Simulation summary

Calculations on interstitial H in amorphous In-Ga-Zn oxide (In:Ga:Zn = 2:1:3) (162-atom sample no. 7) with DD-PBE0 + transition-state theory with r²SCAN prefactors (remark: a learned potential made the glass; the activation energy is too high, to judge by measurements) yield a log₁₀ Dq (cm² s⁻¹), q = +1, at 100 °C of -17.3, a log₁₀ Dq (cm² s⁻¹), q = +1, at 200 °C of -14.0 and a log₁₀ Dq (cm² s⁻¹), q = +1, at 300 °C of -11.9.
With HISS + transition-state theory with r²SCAN prefactors, we obtain for interstitial H in non-crystalline In-Zn oxide of metal ratio In:Zn = 1:3 (averaged across samples) (remark: a learned potential made the glass; the activation energy is too high, to judge by measurements) a log₁₀ Dq (cm² s⁻¹), q = +1, at 100 °C of -18.9.
Calculations on hydrogen interstitial (H_i) in a-In-Ga-Zn-O with In:Ga:Zn = 1:2:1 (averaged across samples) with HISS + transition-state theory with r²SCAN prefactors (remark: a learned potential made the glass; the activation energy is too high, to judge by measurements) yield a base-10 logarithm of the defect diffusivity in cm²/s at 100 °C, Fermi energy at the conduction band edge, with trapping at charge -1 of -19.6, a base-10 logarithm of the defect diffusivity in cm²/s at 200 °C, Fermi energy at the conduction band edge, with trapping at charge -1 of -15.8, a base-10 logarithm of the defect diffusivity in cm²/s at 300 °C, Fermi energy at the conduction band edge, with trapping at charge -1 of -13.3 and a base-10 logarithm of the defect diffusivity in cm²/s at 400 °C, Fermi energy at the conduction band edge, with trapping at charge -1 of -11.6.
Calculations on interstitial H in amorphous In-Ga-Zn oxide (In:Ga:Zn = 1:1:4) (mean over samples) with HISS + transition-state theory with r²SCAN prefactors (remark: a learned potential made the glass; the activation energy is too high, to judge by measurements) yield a base-10 logarithm of the defect diffusivity in cm²/s at 100 °C, Fermi energy at the conduction band edge, with trapping at charge -1 of -20.1 and a base-10 logarithm of the defect diffusivity in cm²/s at 200 °C, Fermi energy at the conduction band edge, with trapping at charge -1 of -16.1.